First-principles data

1. MoCu (P4/mmm), (110) surface, 3.6 Å film: DFT (LDA) surface energy per unit area 2.40 J m-2
2. Hf₂AsP(11-20) (R3m), film thickness 9.1 Å: r²SCAN+SOC (remark: doubtful: it includes the strain energy of another functional's geometry) surface energy per unit area 1.84 J m-2
3. CrPd3Cu3 (P63/m), (0001) surface, 8.8 Å film: DFT-HSE06 (remark: not the ground state; doubtful: it includes the strain energy of another functional's geometry) surface energy per unit area 1.21 J m-2
4. InGa₂Sn(101) (P4/nmm), film thickness 8.2 Å: PET-OMat-S (machine-learned potential) surface energy per unit area 0.29 J m-2
5. HfNb₃C₂N₂(010) (Cm), film thickness 6.1 Å: PET-MAD-S 1.6 (machine-learned potential) (remark: doubtful: the cells may differ in a second way, such as a distortion that only some of them made, so their differences needn't come from the stated change) surface energy per unit area 3.13 J m-2
6. PdNiSb (F-43m), (110) surface, 8.3 Å film: r²SCAN+rVV10 surface energy per unit area 1.42 J m-2
7. Mn₃Ge(311) (Pm-3m), film thickness 5.4 Å: DFT-r2SCAN (remark: doubtful) surface energy per unit area 1.44 J m-2
8. Ba3Sr (Cmcm), (001) surface, 10.3 Å film: DFT-r2SCAN surface energy per unit area 0.34 J m-2
9. In₂BiTe(010) (Cmcm), film thickness 8.9 Å: DFT-HSE06 (remark: doubtful: it includes the strain energy of another functional's geometry) surface energy per unit area 0.27 J m-2
10. bct elemental tin(101) (I4/mmm), film thickness 7.7 Å: DFT-r2SCAN surface energy per unit area 0.32 J m-2; vs observed: Sn (phase not stated): mean surface energy 0.685 J/m² (at high temperature, zero creep)
11. Ir₈Pt(101) (I4/mmm), film thickness 3.5 Å: DFT-PBEsol surface energy per unit area 3.12 J m-2
12. TiMoSn(110) (I4/mmm), film thickness 8.9 Å: DFT-HSE06 (remark: doubtful: it includes the strain energy of another functional's geometry) surface energy per unit area 1.72 J m-2